Computed values

low-density amorphous InGaZnO4 (4.75 g/cm³), Ga atom (bonded to 4 O at 1.83 to 1.86 Å), pristine, quenched model 7 by r²SCAN with semicore states (remark: such values missed their lab check; a learned potential made the glass) => quadrupole coupling C_Q of ⁷¹Ga 9.8 MHz